Simulation summary

r2SCAN meta-GGA predicts that a (10-10)-oriented ordered CdS0.5Se0.5 surface [P63mc] (7.3 Å thick layer) has an EA of 4.45 eV. DFT (PBE) predicts that the (111) surface of CaF2 [Fm-3m] (9.2 Å film) has an EA of 1.15 eV. HSE06@PBE gives a (11-20)-oriented NaLuS2 surface [R-3m] (7.7 Å thick layer) an EA of 2.14 eV. DFT (PBEsol) gives the (11-20) surface of CuPt-ordered GaAlAs2 [R3m] (8.0 Å film) an EA of 4.21 eV. r2SCAN+D3(BJ) gives an ultrathin sheet of ordered In0.5Ga0.5S0.5Se0.5 [P3m1] (2L) (remark: doubtful) an EA of 4.88 eV. DFT (PBEsol) predicts that a (010)-oriented Pb3HgSeTe3 surface [Amm2] (12.1 Å thick layer) has an EA of 3.88 eV. DFT (PBE) gives a sheet of HfSSe [P3m1] (4 layers) (remark: doubtful) an EA of 5.24 eV. rVV10 gives an ultrathin sheet of β-MgCl2 (2L) an EA of 2.51 eV. rev-vdW-DF2 gives an ultrathin sheet of MoO3-II [P21/m] (2L) an EA of 6.99 eV. Experiment gives MoO3 (Pnma) an electron affinity of 6.4 eV. PBE+D4 predicts that a (11-20)-oriented BAlAsBi surface [R3m] (3.9 Å thick layer) has an EA of 3.85 eV. DFT-LDA gives a (0001)-oriented SnO2 surface [P3121] (6.3 Å thick layer) an EA of 6.48 eV. Experimentally, SnO2 (P42/mnm) has an electron affinity of 4.8 eV. DFT (PBE) predicts that a (11-20)-oriented ordered InP0.5Sb0.5 surface [P3m1] (8.9 Å thick layer) has an EA of 3.95 eV. rev-vdW-DF2 gives an ultrathin sheet of GeSb2Se4 [R3m] (1L) (remark: doubtful) an EA of 4.97 eV. HSE06 hybrid DFT gives a (11-20)-oriented Cd2ZnTe3 surface [P3m1] (4.5 Å thick layer) an EA of 2.96 eV. PBE+D3 predicts that Sb substituting for P in a sheet of P (under +0.8% of biaxial strain in its plane, 6.25% Sb) (remark: doubtful) has an EA of 3.98 eV. HSE06@PBE predicts that a sheet of SnGeS2 [Pmc21] (1 layer) (remark: doubtful) has an EA of 3.34 eV. HSE06@PBE predicts that a (11-20)-oriented AlBN2 surface [R3m] (7.2 Å thick layer) has an EA of 2.39 eV. DFT-LDA gives a (110)-oriented 3C-SiC surface [F-43m] (slab thickness 9.3 Å, H-passivated) an EA of 3.24 eV. DFT-LDA predicts that the (11-20) surface of Ga2AlP2As [P3m1] (7.9 Å film) has an EA of 4.40 eV. DFT (PBE) gives the (11-20) surface of CdHg2S3 [P3m1] (6.2 Å film) an EA of 4.43 eV. DFT (PBE) predicts that a (100)-oriented Si2CGe surface [Pmn21] (6.9 Å thick layer) has an EA of 4.44 eV. DFT (PBE) gives the (100) surface of GaAlTeO6 [P-421m] (9.1 Å film) an EA of 6.61 eV. AM05 predicts that a film with its surfaces parallel to the (001) planes of ZnP2 (t ≈ 14 Å, outermost P atoms replaced with As) has an EA of 3.04 eV. DFT-LDA gives a (11-20)-oriented ordered Ge0.75Si0.25 surface [R3m] (slab thickness 7.9 Å, H-passivated) an EA of 3.50 eV. DFT (PBE) predicts that a (100)-oriented alpha-cristobalite SiO2 surface [P41212] (7.6 Å thick layer) has an EA of 2.37 eV. Measurements on SiO2 (amorphous) find an electron affinity of 0.9 eV (300 K, approximate). DFT (PBE) gives a (11-20)-oriented ordered K2Se0.5Te0.5 surface [R-3m] (11.1 Å thick layer) an EA of 1.92 eV. r2SCAN meta-GGA predicts that an ultrathin sheet of GeSb2Te4 [R3m] (1L) (remark: doubtful) has an EA of 4.69 eV. DFT (PBEsol) predicts that a (11-20)-oriented ordered Cd0.5Hg0.5S0.5Te0.5 surface [P3m1] (4.5 Å thick layer) has an EA of 3.57 eV. vdW-DF-cx gives a (001)-oriented Cs2CdF4 surface [I4/mmm] (22.3 Å thick layer) an EA of 1.73 eV. PBE+D3(BJ) predicts that a sheet of Ga2TeSe [P3m1] (4 layers) (remark: doubtful) has an EA of 4.99 eV. HSE06 hybrid DFT gives a (001)-oriented rock-salt MgO surface (12.7 Å thick layer) an EA of 1.43 eV. Experiment gives MgO (Fm-3m) an electron affinity of 1 eV. PBE+D3 gives an ultrathin sheet of BiSbSe3 [R3m] (1L) (remark: doubtful) an EA of 4.94 eV.